## GaInMgTe4 (I-4, tetragonal)
MPB, on r²SCAN+rVV10 with the gap of HSE06 results
smallest centre-to-centre separation of a waveguide pair at λ = 1550 nm: 1322 nm

## Ni7SbAs2 (I4/mmm)
r²SCAN+rVV10, harmonic results
RMS displacement of Sb along one axis at 298 K (r2SCAN+rVV10): 0.0708 Å

## Co2Ge7Y3 (Cmmm, orthorhombic), (1 0 0) face, treated as non-magnetic
r2SCAN meta-GGA results
surface energy: 1.12 J m⁻²

## Ga4In2O9 (P-3c1, trigonal)
strained cells' stresses (r²SCAN) results
longitudinal modulus C_L as entered in AMSET: 323 GPa

## sodium orthoplumbate (Na4PbO4) (P-1, triclinic)
HSE06 hybrid DFT results
calculated min. direct gap: 2.82 eV

## Sc2TiO5 (Cmcm)
G0W0 with the Bethe-Salpeter equation (from r²SCAN) results
lowest direct excitonic transition energy from G₀W₀ and the Bethe–Salpeter equation: 4.43 eV
calculated exciton binding energy included in the optical gap: 1.06 eV

## Na7Cd2 (P-3m1), (20-23) surface
r²SCAN+rVV10 results
work function φ: 2.71 eV

## AgGdTe2 (P-42_1m, tetragonal)
r2SCAN meta-GGA results
mass density: 7.08 g cm⁻³
decomposition energy (negative if stable): 0 meV per atom
E_coh: 3.93 eV per atom
experiment: AgGdTe2 (tetragonal, AgGdTe2 type): density 7.02 g/cm³ (X-ray)

## Nb3AlC2 (P63/mmc)
r²SCAN, intrinsic part, bands filled at 300 K results
σ_SH (r2SCAN, spin ∥ spin current): 104 ħ/e S/cm
spin Hall conductivity (r2SCAN): -261 ħ/e S/cm

## AgHfF6 (C2/m)
HSE06 hybrid DFT results
remark: relaxed again into space group I4/m
highest zone-centre vibrational wavenumber from HSE06, excluding the LO shift: 651 cm^-1
band strength A of the most intense infrared absorption with the HSE06 hybrid functional: 860 km/mol per formula unit
volume-normalised total infrared band strength at the HSE06 level: 19.12 km/mol per Å³
strongest IR line intensity normalized to the sum of all IR intensities, calculated with HSE06: 30 %
position of the strongest IR peak (HSE06): 467 cm^-1

## Sr4As2O (I4/mmm)
perturbation theory (r²SCAN) results
high-frequency dielectric constant ε_∞ used in the AMSET calculation: 6.7

## La5S2Te5 (C2/m, monoclinic)
r²SCAN+rVV10, for the best-conducting or the mean polarisation results
remark: above a zero of ε1 at 0.74 eV that is too damped to count
energy of the first plasmon for the polarisation of highest conductivity or averaged over polarisations: 14.02 eV

## EuLi2SiTe4 (I-42m, tetragonal)
HSE06 hybrid DFT results
calculated VBM–CBM gap: 1.21 eV

## MoTeSe (P-3m1)
G0W0 with spin-orbit coupling results
calculated VBM–CBM gap: 0.86 eV

## CaBi2Se4 (R-3m), temperature: 900, carriers: electrons, doping: 19
r2SCAN meta-GGA results
n-type power factor anisotropy at 900 K (AMSET, best-axis peak over worst-axis value at the same doping): 40.9
peak dimensionless figure of merit for electron carriers at 900 K with an assumed phonon thermal conductivity κ_ph: 0.19
electron DP constant: 3.6 eV
high-frequency dielectric constant ε_∞ used in the AMSET calculation: 10.4

## Ac2BiTe (Pmmn, orthorhombic)
r2SCAN meta-GGA results
atomic volume: 39.4 Å³/atom